Calculated properties

We ran SCAN on GeIn4P2S (I-42m, tetragonal) (remark: doubtful: it includes the strain energy of another functional's geometry) and found that its ΔE_f is -0.34 eV/atom. When I4KRb2Tl (P2/m, monoclinic) (uniaxial strain ε = -1.2% along [100]) is calculated with r²SCAN, the lowest zone-center optical phonon frequency (negative if imaginary) is 22.84 1/cm, the mean clamped-ion dielectric constant is 3.134 and the long-wavelength index of refraction (isotropic average) is 1.770. When In2N5Sc3 (C2/m, monoclinic) is calculated with r²SCAN (remark: doubtful), the hole effective mass m_h* harmonically averaged over directions is 0.831 m0. We ran r²SCAN+rVV10 on Ge2HfO8Sn (Pmmm, orthorhombic) and found that its calculated band gap is 2.12 eV. We ran r²SCAN on AuNiO2 (P63/mmc, hexagonal) and found that its calculated band gap is 0.00 eV. When HfSnS4 (I-4) is calculated with mBEEF, the V/N is 30.8 Å3/atom. We ran r²SCAN+rVV10 on MnZnSn2O6 (R3) and found that its largest local spin magnetic moment μ_spin is 4.324 μ_B. When Ti2AgCu (P4mm) is calculated with GGA-PBEsol, the elastic stiffness constant C13 is 118.2 GPa, the elastic stiffness constant C33 is 181.9 GPa, the elastic stiffness constant C44 is 92.55 GPa, the ν_H is 0.307, the polycrystalline longitudinal sound velocity is 5.499 km/s and the polycrystalline transverse sound velocity is 2.901 km/s.